With DFT-r2SCAN, we obtain for tetragonal SnZrMg2 (space group P4/nmm) a bandwidth of hyperbolic dispersion of 0.00 eV, a CIELAB chroma of 2, a L* colour parameter of 86.4, a color coordinate a* of 1, a b* value of -1 and a lowest principal plasma energy of 2.35 eV. With anisotropic Eliashberg theory in r²SCAN, we obtain for hexagonal GaPt2Mg4Ge (space group P-6m2) an anisotropic Eliashberg T_c (r2SCAN) of 0.0 K. With time-dependent r²SCAN, we obtain for monoclinic V4Sr4O11 (space group Pm) a position of the main maximum of −Im(1/ε) in TD-DFT of 30.9 eV. Calculations on Mg4ZnSe5 (space group R3m) with derived from AMSET without the carriers' screening of phonons (r²SCAN's bands fitted to HSE06's, with spin-orbit coupling), and from the phonons' Boltzmann equation (r²SCAN+rVV10) yield a peak p-type ZT at 900 K with the lattice thermal conductivity scaled from 300 K of 0.084. With DFT-r2SCAN, we obtain for tetragonal CdOs2ZrSc2 (space group P4/mmm) a ΔH_f of -0.53 eV per atom. With DFT-r2SCAN, we obtain for cubic ScBa2SbO6 (space group Fm-3m) a κ_L along the highest-κ direction at 300 K (r2SCAN, BTE) of 8.98 W/mK. With DFT-r2SCAN, we obtain for a (101) slab of tetragonal Nb2SrRbO6 (space group P4/mmm) an E_surf of 1.18 J/m². Calculations on tetragonal TiBa3O5 (space group I4/mcm) with r²SCAN0 yield a cell volume per atom of 17.5 Å3/atom. Calculations on tetragonal Be2Sm2GeO7 (space group P-421m) with r²SCAN+rVV10 yield a ΔH_f of -3.17 eV per atom. Calculations on trigonal In3Ni2 (space group P-3m1) with linear response in r²SCAN yield an EPC constant λ (r2SCAN, SOC-corrected where applicable) of 0.16. Calculations on tetragonal CdHgMg2Te4 (space group I-42m) with r²SCAN+rVV10 yield a lattice thermal conductivity κ_a at 300 K from r2SCAN BTE calculations of 1.81 W/mK, a κ_ph(300 K) parallel to b from the Peierls–Boltzmann equation at the r²SCAN level of 1.81 W/mK, a c-axis κ_lat at 300 K from first-principles Boltzmann transport (r²SCAN) of 1.26 W/mK, a thermal-conductivity-weighted median phonon mean free path at 300 K from r2SCAN BTE calculations of 32.2 nm, a mean κ_lat at 300 K with no phonon–isotope scattering (r2SCAN phonon BTE) of 1.65 W/mK and a Γ_4ph/Γ_total of heat-carrying phonons at 300 K (r2SCAN, BTE) of 28.0 %. With r²SCAN, static, by perturbation theory, we obtain for chalcopyrite BeGeAs2 a maximum static SHG coefficient for parallel polarizations of 59.30 pm/V and a powder average of the second-order non-linear coefficient d at zero frequency of 43.40 pm/V. With DFT-r2SCAN, we obtain for tetragonal In3CuSb2Se2 (space group P-4m2) a calculated density of 5.66 g cm⁻³, an energy relative to the most stable decomposition products of 51 meV/atom, an atomisation energy per atom of 3.00 eV per atom and a DOS at the Fermi level of 0.01 per eV per atom. Calculations on hexagonal Ti2Ge (space group P63/mmc) with DFT-r2SCAN yield an elastic shear modulus of 83 GPa and a Young's modulus E of 207 GPa. With DFT-HSE06, we obtain for tetragonal InZn2AgS4 (space group I-42m) an aa component of the lattice thermal conductivity tensor at 300 K (phonon Boltzmann equation, DFT-HSE06) of 5.03 W/mK, a b-axis lattice thermal conductivity at 300 K (HSE06, phonon BTE) of 5.03 W/mK, a component of the lattice thermal conductivity tensor along c at 300 K (DFT-HSE06, BTE) of 4.79 W/mK, a mean free path above which phonons carry half of the heat at 300 K (Boltzmann transport, HSE06) of 112.4 nm, a directionally averaged lattice thermal conductivity κ_L of the isotopically pure crystal at 300 K from the HSE06 phonon BTE of 5.01 W/mK and a relative contribution of four-phonon processes to the scattering of heat-carrying modes at 300 K, from the Boltzmann transport equation with HSE06 of 26.8 %. With PBE0, we obtain for monoclinic TaTiLuO6 (space group P21/c) a calculated bandgap of 6.04 eV. With DFT-r2SCAN, we obtain for Y2CdN (space group Cmcm) a calculated density of 6.26 g cm⁻³, an energy relative to the most stable decomposition products of 65 meV/atom, an atomisation energy per atom of 4.64 eV per atom and a DOS at the Fermi level of 0.45 per eV per atom. With HSEsol, of the electrons alone, at long wavelengths, we obtain for orthorhombic NbAgCs2S4 (space group Fddd) a Δn of 0.254 and a refractive index of 1.951. With r²SCAN+rVV10, we obtain for monoclinic Ga2Te2Se (space group Cc) a ΔH_f of -0.48 eV per atom. With rev-vdW-DF2, we obtain for Mg2Ga2Te5 (space group P-3m1) a cell volume per atom of 30.2 Å3/atom. With r²SCANh, we obtain for K3Bi2(BO3)3 (space group P21/c) a calculated minimum direct energy gap of 4.40 eV, a calculated band gap in the presence of spin-orbit coupling of 4.04 eV, a calculated density of 4.43 g cm⁻³ and an energy relative to the most stable decomposition products of 61 meV/atom. Calculations on orthorhombic Al5Pt3Ce2 (space group Cmc21) with DFT-r2SCAN yield a calculated density of 8.93 g cm⁻³, an energy relative to the most stable decomposition products of 37 meV/atom, an atomisation energy per atom of 5.32 eV per atom and a DOS at the Fermi level of 0.66 per eV per atom. Calculations on BaBi2O6 (space group P-31m) with DFT-r2SCAN yield a cell volume per atom of 17.5 Å3/atom. Calculations on orthorhombic Ta2BaO6 (space group Cmcm) with DFT-r2SCAN yield a ΔH_f of -3.28 eV per atom. Calculations on orthorhombic ZnMgS2 (space group Pna21) with r²SCAN+rVV10 yield a calculated bandgap of 3.48 eV. With DFT-r2SCAN, we obtain for monoclinic CdCu2SiSe2S2 (space group C2) a net spin moment of 0.00 μB/atom. With r²SCAN+U+rVV10, we obtain for CdI2-type CoO2 a four-phonon contribution to the total scattering rate of heat-carrying phonons at 300 K (BTE, r2SCAN+U) of 5.1 %, a Λ_50 (r2SCAN+U phonon BTE, 300 K) of 106.5 nm and an increase in lattice thermal conductivity on full isotopic purification at 300 K (dispersion-corrected r2SCAN+U) of 0.24 %. Calculations on trigonal Pt2TlSe3 (space group P-3m1) with r²SCAN+rVV10 yield a κ_L along the highest-κ direction at 300 K (r2SCAN, BTE) of 4.23 W/mK. Calculations on a (110) slab of cubic ZnTe (space group F-43m) with r²SCAN+rVV10 yield an E_surf of 0.44 J/m². Experiment gives it a surface energy of 0.56 J/m² ((110) face, fracture energy, fracture experiments). Calculations on a (110) slab of monoclinic KSH (space group P21/m) with DFT-r2SCAN yield an E_surf of 0.14 J/m². Calculations on the (102) surface of TaNb12In3 (space group Pmmm) with DFT-r2SCAN yield a WF of 3.85 eV. With r²SCAN+rVV10, we obtain for a (10-10) slab of hexagonal Rb3TeSe2 (space group P-62m) an E_surf of 0.33 J/m².